{"compound": "rhombohedral BaLaSe2", "space_group": "R-3m", "method": "r²SCAN", "shear modulus [GPa]": 30, "Young's modulus [GPa]": 76}
{"compound": "triclinic Cs4Mo4(NSO3)(SO4)7", "space_group": "P1", "method": "r2SCAN+U", "remark": "the magnetic order is undecided", "net moment [μB/atom]": 0.2}
{"compound": "cubic Ru2TaIn", "space_group": "Fm-3m", "method": "HSE", "computed band gap [eV]": 0.4}
{"compound": "tetragonal FeAl3", "space_group": "P4_2/mnm", "method": "HSE", "computed least direct gap [eV]": 1.39}
{"compound": "hexagonal CsMnSe2", "space_group": "P6_222", "method": "r2SCAN+rVV10", "density [g/cm³]": 4.44, "energy above competing phases [meV/atom]": 88, "cohesive energy [eV/atom]": 3.46}
{"compound": "Cu3PaSe4", "space_group": "P-43m", "method": "r2SCAN+rVV10", "density [g/cm³]": 6.23, "energy above competing phases [meV/atom]": 297, "cohesive energy [eV/atom]": 4.19}
{"compound": "orthorhombic Ga5As3S3(100)", "space_group": "Pmm2", "method": "r2SCAN+rVV10", "surface energy [J/m2]": 0.8}
{"compound": "hexagonal CsTbS2", "space_group": "P6_3/mmc", "method": "HSE", "remark": "4f levels left out", "computed band gap [eV]": 3.1}
{"compound": "rhombohedral La3ScO6", "space_group": "R-3", "system": "interstitial hydrogen (H_i)", "method": "derived from the study of a defect (r2SCAN, against HSE06's band edges), and from the study of self-trapping (r2SCAN, with the carrier's self-interaction removed)", "cost of replacing a hole by a proton [eV]": -1.42}
{"compound": "rhombohedral Rb3La2AuS4", "space_group": "R-3m", "method": "r2SCANh", "energy of formation [eV/atom]": -1.8}
{"compound": "tetragonal NaHf2V2Ge2O", "space_group": "P4/nmm", "method": "r²SCAN", "largest atomic moment [μB]": 0.91, "magnetisation [T]": 0.00, "size of the spin polarisation at Fermi level [%]": 0.00, "lead of parallel spins over the best other order [meV per magnetic atom]": -13}
{"compound": "trigonal YCo2Si3", "space_group": "P-3m1", "method": "r²SCAN", "energy of formation [eV/atom]": -0.6}
{"compound": "natisite-type Li2TiGeO5", "method": "r2SCAN+rVV10", "energy of formation [eV/atom]": -2.6}
{"compound": "alpha-Ga4GeO8", "space_group": "C2/m", "method": "r²SCAN", "computed band gap [eV]": 3.1}
{"compound": "orthorhombic RaTm2Se4", "space_group": "Pnma", "method": "r²SCAN", "density [g/cm³]": 7.21, "energy above competing phases [meV/atom]": -58}
{"compound": "tetragonal Pd2PtAl6(001)", "space_group": "I4/mcm", "method": "the study of adsorption in the RPA (on RPBE's orbitals and structures)", "energy of CO on one atom less that at its best other site, in the RPA [eV]": -0.39}
{"compound": "Al2W3N6", "space_group": "Cmcm", "method": "r²SCAN", "net moment [μB/atom]": 0.0}
{"compound": "Mg2Ti3Se8", "space_group": "P213", "method": "HSE", "computed band gap [eV]": 1.2}
{"compound": "tetragonal CrTaO4(110)", "space_group": "P-42_1m", "method": "r²SCAN", "adsorption energy of whole CH4 in r2SCAN [eV]": -0.37}
{"compound": "Li4Ca3Si2N6", "space_group": "C2/m", "method": "r2SCAN+rVV10", "net moment [μB/atom]": 0.0}
{"compound": "triclinic Bi8Mo4O23(O2)", "space_group": "P1", "method": "HSE", "computed band gap [eV]": 2.7}
{"compound": "CsZr6BCl14", "space_group": "Cmce", "system": "neutral Cl vacancy", "method": "r2SCAN+rVV10", "change of the net moment by a vacancy [μB]": 0.93}
{"compound": "tetragonal KBiWMoO8(100)", "space_group": "I-4", "method": "r2SCAN+rVV10", "surface energy [J/m2]": 0.6}
{"compound": "orthorhombic Ac2OsN3(100)", "space_group": "Immm", "method": "r2SCAN+rVV10", "surface energy [J/m2]": 1.4}
{"compound": "hexagonal PrPtSb", "space_group": "P-6m2", "method": "r²SCAN", "volume [Å³/atom]": 25}
{"compound": "rhombohedral Th5Sn2As4N4", "space_group": "R-3m", "method": "HSE", "computed band gap [eV]": 0.0}
{"compound": "rhombohedral Ca4HfP2Se3(10-110)", "space_group": "R-3m", "system": "slab: large", "method": "the study of adsorption in HSE06+D4 (starting from r2SCAN+rVV10's structures)", "adsorption energy of CO by HSE06+D4 [eV]": -0.83}
{"compound": "monoclinic Y4AlO6(AsO4)", "space_group": "Cc", "method": "r²SCAN", "energy of formation [eV/atom]": -3.3}
{"compound": "monoclinic Rb2CuNbOTe3", "space_group": "P2_1/c", "system": "antimony-on-tellurium substitution (Sb_Te)", "method": "the study of a defect (r2SCAN, against HSE06's band edges, with one trapped carrier's self-interaction removed)", "dopant's formation energy in mid-gap [eV]": 1.37}
{"compound": "hexagonal YFeO3", "space_group": "P6_3cm", "method": "r2SCAN+U", "energy of formation [eV/atom]": -2.8}
{"compound": "triclinic In31Bi29O", "space_group": "P1", "method": "r2SCAN+rVV10", "net moment [μB/atom]": 0.0}
{"compound": "tetragonal SrZnPF", "space_group": "P4/nmm", "method": "r²SCAN", "computed band gap [eV]": 1.2}